Computed values

Within PBEsol ΔSCF on HSE06 geometries, an Al atom (bonded to 5 O at 1.79 to 2.15 Å; 2.0 Å into the amorphous Al2O3 from the interface at the Si face (0001) of 4H-SiC) in a stack of heterostructure of Al2O3 on 4H-SiC with (0001) substrate orientation (remark: atoms' shifts narrowly missed their lab check; one small model of the interface; the frozen core made Al's shifts 12% off in test molecules) is found to have a ΔBE(Al 2p) vs. the amorphous Al2O3 interior mean of -0.61 eV, an initial-state ΔBE(Al 2p) vs. mean line in the a-Al2O3 interior of -0.53 eV and a final-state contribution to the Al 2p core-level shift relative to the mean line inside the amorphous Al2O3 of -0.08 eV.